Computed values

Within MACE-MPA-0 (machine-learned potential), Nb₂Ir₃Zn (space group No. 123) is found to have a C44 of 105.3 GPa, a Poisson's ratio (Hill) of 0.333, a longitudinal sound speed in the polycrystalline material of 4.845 km s⁻¹, a transverse acoustic velocity vT in polycrystalline form of 2.422 km s⁻¹ and a Debye temperature from elastic constants of 324.3 K.
CdAl₄Sb₄Te (space group No. 160) was studied in PET-OMAD-S (machine-learned potential), where its C44 equals 23.47 GPa, its Poisson's ratio (Hill) equals 0.275, its longitudinal sound speed in the polycrystalline material equals 4.278 km s⁻¹, its transverse acoustic velocity vT in polycrystalline form equals 2.382 km s⁻¹ and its Debye temperature from elastic constants equals 254.1 K.
Ba₂CaSe₃ (space group No. 164) (in the Ba₂CaS₃ lattice) was studied in SevenNet-0+D3(BJ) (machine-learned potential), where its C44 equals 45.27 GPa, its Poisson's ratio (Hill) equals 0.336, its longitudinal sound speed in the polycrystalline material equals 4.456 km s⁻¹, its transverse acoustic velocity vT in polycrystalline form equals 2.214 km s⁻¹ and its Debye temperature from elastic constants equals 241.2 K.
Within PET-OMat-S (machine-learned potential), Ti₂FePd₉ (space group No. 123) is found to have a C44 of 104.6 GPa, a Poisson's ratio (Hill) of 0.300, a longitudinal sound speed in the polycrystalline material of 5.167 km s⁻¹, a transverse acoustic velocity vT in polycrystalline form of 2.760 km s⁻¹ and a Debye temperature from elastic constants of 372.5 K.